DFT results

amorphous In2O3, O atom (neighbours In at 2.05 Å (which has 4 O), In at 2.12 Å (6 O), In at 2.20 Å (5 O); 2.12 Å from the defect) at an O vacancy (charge +2; the missing O was bonded to 4 In; nearest metals In at 2.2 Å, In at 2.5 Å, In at 2.9 Å, In at 3.0 Å and In at 3.6 Å)
functional: HSE06 on r²SCAN geometries
remark: such values missed their lab check; a learned potential made the glass
quadrupole coupling C_Q of ¹⁷O: -2.54 MHz
field-gradient asymmetry η: 0.55

(111)-oriented SrTiO3/LaAlO3 perovskite superlattice, alternating 3 and 1 cation planes, zero stress
functional: HSE06 on r²SCAN+rVV10 geometries
remark: not checked against measurements
energy relative to 0.75 perovskite SrTiO3 + 0.25 perovskite LaAlO3: 33.4 meV per formula unit

P42/nmc tetragonal HfO2, Mg on 3.12% of cation sites, compensating O vacancies on 1.56% of O sites, εxx = εyy = 0% referred to the polar phase's (111) plane, this phase's own lowest-energy orientation, one SQS realization, Hf31MgO63
functional: DFT (r2SCAN)
remark: the same calculation in r2SCAN+rVV10 missed its lab check; the tetragonal cell is distorted, and is tetragonal only on average
energy relative to the polar Pca21 film: 51.9 meV per formula unit

amorphous silicon oxycarbide with 9% C and no H (modelled as Si42C10O64), reaction Si-C + HF → Si-F + H-C of one molecule with one Si-C bond, at one 2.05 Å bond picked for a low transition state, with the attacked Si bonded to 2 O and 2 C, and the leaving C to 4 Si at angles of 100°, 101° and 113° to the bond
functional: rev-vdW-DF2 on r²SCAN+rVV10 geometries
remark: not checked against measurements; the glass is a bond-switching model
energy of the molecule beside the bond before it reacts (relative to the free gas and the empty glass): -0.37 eV

a-InGaZnO (In:Ga:Zn = 1:1:2), O atom (bonded to 3 In and 1 Zn at 2.02 to 2.17 Å), quenched structure 2, no defects
functional: DFT (r2SCAN)
remark: such values missed their lab check; a learned potential made the glass
quadrupole coupling C_Q of ¹⁷O: -1.02 MHz
field-gradient asymmetry η: 0.76

Mo(cyclo[C(CHCH3)CHCHCHCHCH])(ads) on molybdenum (321)
functional: r²SCAN+rVV10//rev-vdW-DF2
remark: the same calculation in rev-vdW-DF2 missed its lab check
formation energy (against Mo(s), CH4(g) and H2(g)): 6.22 eV

amorphous InGaZnO4 quenched at 270 K/ps, Ga atom (bonded to 4 O at 1.84 to 1.91 Å), quenched structure 5, no defects
functional: LAK on r²SCAN geometries
remark: such values missed their lab check; a learned potential made the glass
quadrupole coupling C_Q of ⁷¹Ga: 18.1 MHz

cubic yttria, copper dopant on an yttrium site, substitutional site 8a, coordination number 6 with O ligands, mean bond length at the site 2.28 Å
functional: DFT (r2SCAN)
remark: the spin is unsure
local moment on the Cu atom (charge 0, in its PAW sphere): 0.89 μB
local moment on the Cu atom (charge -1, in its PAW sphere): 0.66 μB

diamond cubic Si (Fd-3m), B on Si's site next to Zn on Si's site, charge 0, spin 1/2, about Cs symmetry, nucleus: Si with 3 Si at 2.33 to 2.36 Å and 1 Zn at 2.34 Å, 4.02 Å from the atom with the most spin
functional: hybrid DFT (HSE06)
remark: the ground state is unsure; probably depends on the cell's size; rough, as it's sensitive to the k-mesh; the isotropic part lacks core polarization
isotropic ²⁹Si hyperfine coupling a: 16.1 MHz
axial ²⁹Si hyperfine coupling b (A∥ = a + 2b): -1.55 MHz

wurtzite cadmium selenide (No. 186), arsenic dopant on a cadmium site
functional: hybrid DFT (HSE06)
remark: a further charge may be stable
lowest stable charge: 0.00 e

non-crystalline Ga2O3, nearest metal to an H on metal at an O vacancy holding two H (charge +2)
functional: LAK ΔSCF on r²SCAN geometries
remark: not checked against measurements; a learned potential made the glass; without the cell's charged background, about 0.2 eV higher per unit of positive charge
core-level Ga 2p binding-energy shift (relative to its element's mean in the defect-free film, mean over 4 sites where that is Ga): 0.35 eV
core-level Ga 2p binding-energy shift (relative to its element's mean in the defect-free film, lowest of 4 sites where that is Ga): -0.06 eV
core-level Ga 2p binding-energy shift (relative to its element's mean in the defect-free film, highest of 4 sites where that is Ga): 0.65 eV

CH3CCH2* → CH2CCH2* + H* on the Al-terminated RuAl(100) surface
functional: r²SCAN+rVV10//rev-vdW-DF2
remark: the same calculation in rev-vdW-DF2 missed its lab check
activation barrier from the adsorbed reactant: 1.48 eV

adlayer of OH on the Al termination of Al3Ta(110), in-plane cell area 1.4 nm²
functional: RPBE//rev-vdW-DF2
remark: not checked against measurements
mean formation energy per adsorbate (0.7 per nm², against H2O(g) and H2(g)): -1.13 eV
mean formation energy per adsorbate (2.2 per nm², against H2O(g) and H2(g)): -1.12 eV
mean formation energy per adsorbate (4.3 per nm², against H2O(g) and H2(g)): -1.08 eV

amorphous SiO2 with 4.1 OH/nm², reaction O-H* + Ta(NMe2)5 → O-Ta(NMe2)4* + HNMe2 (Ta(NMe2)5 = pentakis(dimethylamido)tantalum), A = 1.45 nm² per cell
functional: HSE06-D3(BJ)//r²SCAN+rVV10
remark: r2SCAN+rVV10 missed its lab check on barriers; a lower path may exist; one patch of a glass that a learned potential made; the slab has a lower form
activation barrier (from the adsorbed state): 0.04 eV
transition-state energy (relative to the separated reactants): -1.24 eV

pseudomorphic titanium on osmium (0001)
functional: r²SCAN+rVV10
remark: this method missed its lab check on wetting
energy per atom to add monolayer 1 from the unstrained bulk metal (negative if it wets): -0.51 eV
energy per atom to add monolayer 2 from the unstrained bulk metal: 0.07 eV
energy per atom to add monolayer 3 from the unstrained bulk metal: 0.18 eV
change in surface energy from the first monolayer, against the bulk metal: -1.27 J/m²
binding energy per atom of the first monolayer against free atoms (positive if bound): 5.39 eV
energy per atom to bury the first monolayer under the substrate's top layer: -0.24 eV

isolated Au adatom on Ag(111), unreacted on the surface
functional: DFT (PBEsol)
remark: the same calculation in r2SCAN+rVV10 missed its lab check
binding energy against the free atom (positive if bound): 2.98 eV